{"formula": "NbGaAl2", "sg": "I4/mmm", "xc": "r2SCAN", "V/N [Å3/atom]": 15.8}
{"formula": "Sr8Ti7O20(O2)2", "sg": "P21/c", "xc": "r2SCAN+U", "shear modulus [GPa]": 80, "elastic modulus [GPa]": 201}
{"formula": "BaCaPd4Si4(001) surface", "sg": "P4/mmm", "xc": "r2SCAN", "specific surface energy [J m⁻²]": 0.84}
{"formula": "Ce2Gd4NiO12", "sg": "P-1", "xc": "r2SCAN", "V/N [Å3/atom]": 13.7}
{"formula": "La2OTe2", "sg": "Ibam", "xc": "r2SCAN, quasi-harmonic to first order", "r²SCAN orientation-averaged coefficient of linear thermal expansion at 300 K [ppm/K]": 14.5, "r2SCAN average linear TEC in the range 300–1000 K [ppm/K]": 14.8, "Grüneisen γ (300 K, r²SCAN)": 1.85, "α_V B_T (300 K, r²SCAN) [MPa/K]": 2.55}
{"formula": "BaS", "sg": "P63/mmc", "xc": "the study of doping limits (r2SCAN, against HSE06's band edges)", "p-type doping limit relative to the valence band maximum [eV]": -0.01, "n-type doping limit (E_CBM − E_F) [eV]": -1.39, "larger of the n-type and p-type doping limits [eV]": -0.01}
{"formula": "LiAlSi2N4", "sg": "I-4", "xc": "r2SCAN", "K_0 [GPa]": 203}
{"formula": "Ba4Sn3O10", "sg": "Cmce", "xc": "HSE06", "calculated electronic band gap [eV]": 4.66}
{"formula": "Sr2La2Mg2TaSbO12(1-12) surface", "sg": "P1", "xc": "r2SCAN", "remark": "may be polar", "specific surface energy [J m⁻²]": 1.51}
{"formula": "LiCu2TaS4", "sg": "P-42m", "xc": "r2SCAN+rVV10", "V/N [Å3/atom]": 22.1}
{"formula": "Y2MgGeO6", "sg": "P21/c", "case": "point defect Au_i", "xc": "the study of a defect (r2SCAN, against HSE06's band edges)", "ΔE_f of the defect at midgap under optimal growth conditions for its formation [eV]": 7.67, "gold interstitial defect formation energy relative to the pure element, with the Fermi level at midgap [eV]": 7.67}
{"formula": "Zr5Hg4C2N2", "sg": "R-3m", "xc": "r2SCAN", "magnetization M [μB/atom]": 0.00}
{"formula": "Sr9Sn3O2", "sg": "P-3m1", "case": "(10-10) surface", "xc": "r2SCAN", "specific surface energy [J m⁻²]": 0.63}
{"formula": "ScPd2Sb(311) surface", "sg": "Fm-3m", "xc": "r2SCAN", "work function φ [eV]": 3.94}
{"formula": "rutile niobium dioxide", "observed": "density 5.9 g/cm³ (rutile type); NbO2 (tetragonal, I41/a): cohesive energy 6.9272 eV per atom (0 K)", "xc": "r2SCAN", "density [g/cc]": 5.87, "decomposition energy ΔE_d (compound minus competing phases) [meV atom⁻¹]": 51, "cohesive energy E_c [eV per atom]": 6.78, "N(E_F) [per eV per atom]": 0.48}
{"formula": "Na2MgSiSe4(001) surface", "sg": "C2", "xc": "r2SCAN", "specific surface energy [J m⁻²]": 0.43}
{"formula": "Ga2SiSe5", "sg": "C2221", "xc": "HSE06", "calculated minimum direct energy gap [eV]": 1.89}
{"formula": "Cs7K2Ag3As2I6", "sg": "R-3m", "xc": "r2SCAN+rVV10", "density [g/cc]": 4.73, "decomposition energy ΔE_d (compound minus competing phases) [meV atom⁻¹]": 16, "cohesive energy E_c [eV per atom]": 2.82}
{"formula": "TaNb2AuC2S(0001) surface", "sg": "P3m1", "xc": "r2SCAN", "molecular H2O adsorption energy (DFT, r2SCAN) [eV]": -0.27}
{"formula": "CuIn3P2Te2", "sg": "P-4m2", "xc": "r2SCAN+rVV10", "V/N [Å3/atom]": 27.6}
{"formula": "Si7C5", "sg": "Pmc21", "xc": "HSE06", "density [g/cc]": 3.10, "decomposition energy ΔE_d (compound minus competing phases) [meV atom⁻¹]": 184}
{"formula": "Ir6O", "sg": "P-3m1", "xc": "r2SCAN", "heat of formation [eV per atom]": 0.17}
{"formula": "Mg4TeSe3", "sg": "R-3m", "xc": "G0W0@r2SCAN (with r2SCAN's spin-orbit coupling added)", "calculated minimum direct band gap (G0W0+SOC) [eV]": 2.52, "calculated direct QP gap minus fundamental QP gap (G_0W_0, SOC included) [eV]": 0.85}
{"formula": "LaNi2SbP", "sg": "P4/nmm", "case": "(111) surface, no spin", "xc": "r2SCAN", "specific surface energy [J m⁻²]": 1.11}